First-principles data

Ba<sub>2</sub>AuAs (barium gold arsenide) [R-3m] | PET-MAD-S 1.6+D3(BJ) (machine-learned potential) | elastic constant C44: 24.05 GPa | Poisson's ratio (Hill average): 0.249 | longitudinal speed of sound in a polycrystal: 2.941 km/s | transverse speed of sound in a polycrystal: 1.701 km/s | elastic Debye temperature: 169.2 K
intermetallic NiPtBi<sub>2</sub> [P-3m1] | HSEsol | calculated band gap: 0.00 eV
SrAl<sub>2</sub>Te<sub>4</sub> (strontium aluminum telluride) [I422] | r²SCAN (remark: without LO-TO splitting) | highest zone-center phonon: 353 cm-1
MgZnGa<sub>4</sub>O<sub>8</sub> (magnesium zinc gallium oxide) [R3m] | PET-MAD-S 1.6 (machine-learned potential) | volume: 10.2 Å³/atom
MnZnGe [P4/nmm] | HSE (remark: not the ground state) | density of states within about 0.2 eV of the Fermi level: 0.294 states/eV per atom | spin polarisation near the Fermi level: -18.44 % | largest spin moment on one atom: 4.140 μB
beta-NaFeO2-type MgSiN<sub>2</sub>, +2.25% biaxial (100) strain at constant perpendicular cell length | r²SCAN | mean distance to the nearest neighbour: 1.844 Å | shortest distance from Mg to its first shell of neighbours: 2.097 Å | longest distance from Mg to its first shell of neighbours: 2.173 Å
In2Ga2P2SbAs [P2] | HSE | calculated smallest direct gap: 0.599 eV
Pb<sub>4</sub>CdS<sub>3</sub>Se<sub>2</sub> [I4mm] | MACE-MPA-0 (machine-learned potential) (remark: without LO-TO splitting) | highest zone-center phonon: 225 cm-1
Ga<sub>2</sub>Al<sub>4</sub>P<sub>3</sub>As<sub>3</sub> [Pmm2] | DD-RSH-CAM | calculated smallest direct gap: 2.215 eV
ZrTiSe<sub>2</sub>Te<sub>2</sub> [P3m1], uniaxial ε_[11-20] = +1%, ε<sub>⊥</sub> = 0 | r2SCAN+rVV10 | calculated band gap: 0.00 eV
α-ZnP2 [P43212], +3% biaxial strain in the (001) plane, other dimensions held | r²SCAN | mean distance to the nearest neighbour: 2.262 Å | shortest distance from P to its first shell of neighbours: 2.196 Å | longest distance from P to its first shell of neighbours: 2.463 Å
Zn<sub>4</sub>SSe<sub>3</sub> [P-4m2] | SG4 | calculated band gap: 1.42 eV